Task: estimate the r2SCAN result for Nb$_2$Au$_3$ [#139].
Answer: small-sphere absorption in water over the 400–700 nm range 19 μm²/μm³ and small-sphere absorption in water over the 700–1350 nm range 4.2 μm²/μm³

Task: estimate the r2SCAN result for ZrNiC [P-62m].
Answer: elastic tensor component C$_{11}$ 331 GPa, elastic tensor component C$_{12}$ 197 GPa, elastic tensor component C$_{13}$ 170 GPa, elastic tensor component C$_{33}$ 388 GPa and elastic tensor component C$_{44}$ 122 GPa

Task: estimate the r²SCAN+rVV10 result for Eu$_2$AtBr$_3$ [#186].
Answer: J$_s$ 0.72 T

Task: estimate the r²SCAN+rVV10 result for BaYSe2F [P4/mmm].
Answer: effective mass of conduction electrons within the a–b plane 0.26 m_0 and conduction-band effective mass along c 1.7 m_0

Task: estimate the r2SCAN result for Ti2NiZn3 [P6/mmm].
Answer: number of electrons in occupied 3d states per Ti atom 3.2, mean energy of the filled titanium 3d states measured from the Fermi level -1.65 eV, number of electrons in occupied 3d states per Ni atom 8.9, mean energy of the filled nickel 3d states measured from the Fermi level -1.95 eV, number of electrons in occupied 3d states per Zn atom 9.9 and mean energy of the filled zinc 3d states measured from the Fermi level -7.46 eV

Q: What does r²SCAN+rVV10 shifted to the HSE06 gap give for Hg$_3$Te$_2$Br$_2$ [#199]?
A: The static refractive index n(0) is 2.63, the ε$_∞$ is 6.90, the 589 nm refractive index is 2.89, the photon energy at which the direct absorption coefficient reaches 1 μm⁻¹ is 2.82 eV, the calculated E$_{onset}$ − E$_g$ is 0.27 eV and the photon energy at which the direct absorption coefficient reaches 10 μm⁻¹ is 3.15 eV.

Task: estimate the r2SCAN result for Li3AgU3Se8 [R-3m].
Answer: nearest-neighbour bond length d(Li–Se) 2.81 angstrom, nearest-neighbour bond length d(U–Se) 2.81 angstrom and nearest-neighbour bond length d(Ag–Se) 2.90 angstrom

Q: What does r²SCAN+rVV10 give for Rb$_2$OsCl$_5$F [#107]?
A: The mean Bader charge on rubidium atoms is 0.88 e, the mean Bader charge on osmium atoms is 1.67 e, the mean Bader charge on chlorine atoms is -0.56 e and the mean Bader charge on fluorine atoms is -0.64 e.